- FeRh4Ge2 (I4/mmm): r²SCAN calculated density 10.56 g cm⁻³, signed distance to the hull of all other phases (positive above) 148 meV per atom, cohesive energy 5.20 eV per atom, D(EF) 0.49 per eV per atom
- monoclinic Ir2S7 (No. 11): r2SCAN+rVV10 calculated density 5.75 g cm⁻³, signed distance to the hull of all other phases (positive above) -3 meV per atom, cohesive energy 4.46 eV per atom